First-principles data

Task: estimate the rev-vdW-DF2 result for Sc(cyclo[CCHCHCHCH]) adsorbed on Al/Sc-terminated Al3Sc(111) precovered with 13.8 Al per nm² (1.16 nm² cell) (remark: the surface itself rearranges).
Answer: shortest bond from adsorbate Sc to surface Al 2.82 Å, shortest bond from adsorbate C to surface Al 1.99 Å, longest Sc-C bond length within the adsorbate 2.45 Å and longest C-C bond length within the adsorbate 1.44 Å